Calculated properties

According to AM05, Ti4RuAu [P4/mmm, no. 123] (remark: doubtful: it includes the strain energy of another functional's geometry) has a heat of formation of -0.43 eV per atom.
At the r²SCAN level, Sc4As2SbSe [P2/m, no. 10] shows a heat of formation of -1.56 eV per atom.
At the SevenNet-0 (machine-learned potential) level, Nb2CoCuAl4 [R-3m] shows a heat of formation of -0.13 eV per atom.
At the WC level, Al5N2As2Sb [Cm] (remark: doubtful: it includes the strain energy of another functional's geometry) shows a heat of formation of -0.54 eV per atom.